A nearest-neighbor Zn_In–Zn_In pair in bixbyite In2O3 (charge -1, spin 1/2, on the In site with 6 O at a mean 2.18 Å and the In site with 6 O at a mean 2.19 Å, about C1 symmetry, nucleus: In with 6 O at 2.15 to 2.26 Å, 4.06 Å from the atom with the most spin) was studied in PBEsol on HSE06 geometries (remark: this charge is never the stable one), where its quadrupolar coupling constant CQ of ¹¹⁵In equals -113 MHz and its ∫(ρ↑ − ρ↓) dV over the atom's Voronoi cell equals -0.001 electrons.